{"formula": "caesium manganese chloride", "sg": "R-3m", "experiment": "formation enthalpy = -228.8 kcal/mol (CsMnCl3-I, rhombohedral, 298 K, solution calorimetry)", "xc": "r2SCAN+U+rVV10", "formation energy [eV/atom]": -1.98}